Computed values

rVV10 predicts that Sb substituting for Zr in ZrTiTe4 (P2/m) (1 in 4) has a substitution energy E_sub of 2.63 eV.
DFT (r2SCAN) predicts that Zn3SeTe2 (P63mc, No. 186) has a conduction-band effective mass of 0.14 m₀.
PET-OMat-S (machine-learned potential) predicts that the calcium manganese iridium germanide CaMnIrGe2 (I-4m2, No. 119) has a B0 of 98 GPa.
DFT-LDA gives Sn substituting for Ge (site 2 of 2) in La5Ge2Te (Fmmm) (1 in 8) a density of electronic states g(E) within roughly 0.4 eV on either side of the Fermi level of 1.115 states/eV per atom.